## tetragonal Ta2Si [I4/mcm], interstitial O
DFT-r2SCAN results
defect relaxation volume (192-site supercell): 8.2 Å3
minimum interatomic distance between the defect atom and Ta: 2.00 Å
Bader charge on the O point-defect atom: -1.36 e